According to HSE06 ΔSCF on r2SCAN+rVV10 geometries, a C atom (in C4H10AlO; bonded to 3 H and C; one of 2 alike) of the adsorbed product of the step O-H* + AlMe2(OiPr) → O-AlMe(OiPr)* + CH4 on non-crystalline SiO2 carrying 4.1 OH per nm² of surface (coverage = 0.69/nm2) (remark: its lab check passed, but had no case like this; one small patch, and a learned potential made the glass; the surface is metastable, as it has a lower form; the product may have lower forms) has a C 1s core ionization energy (relative to the vacuum level of the surface with no adsorbate, calibrated using one experimental peak) of 290.12 eV.
At the r2SCAN ΔSCF on r2SCAN+rVV10 geometries level, a C atom (bonded to 3 H and C; one of 2 alike) of intact adsorbed HNEt2 on amorphous HfO2 with 6.7 OH per nm² (coverage 0.84 per nm²) (remark: its lab check passed, but had no case like this; one small patch, and a learned potential made the glass) shows a C 1s core ionization energy (relative to the vacuum level of the surface with no adsorbate, calibrated using one experimental peak) of 289.66 eV.